Simulation summary

compound & system & theory & remark & thermochemical threshold energy at 0 K [eV] \\
\hline
dissociation of gas-phase CHF2CHF2 on electron capture into neutral F and a loose fragment complex of overall formula CHF2CHF⁻ & parent molecule: 1,1,2,2-tetrafluoroethane & r2SCAN-D4//ωB97X-D3(BJ) & not checked against measurements & 3.27 \\
ion-pair production in the gas phase (e + ZrCl(OH)3 → Zr(OH)3⁺ + Cl⁻ + e) & - & r2SCAN-D4//ωB97X-D3(BJ) & not checked against measurements & 7.91 \\